DFT results

NiSi(010) (clean surface, Pnma indexing, b = shortest axis), F atom (bonded to W; F-W 1.83 Å; one of 2 alike) of intact adsorbed WF6, surface coverage 0.89 nm⁻² by r²SCAN ΔSCF on r²SCAN+rVV10 geometries (remark: its lab check passed, but had no case like this; the thin slab distorts; the surface is metastable, as it has a lower form; partly dissociated, with a bond stretched by over 18%; at best metastable, as a reacted form is lower) → E_B(F 1s) (E_F = 0, calibrated to one experimental line) 685.12 eV